First-principles data

Cu (space group Fm-3m), pair of substitutional titanium (replacing copper) and interstitial nitrogen atoms, separated by 4.09 Å, 1 host atom adjacent to both, 6 Cu around N, 108-site supercell by r²SCAN => d_min(N-Cu) 1.90 Å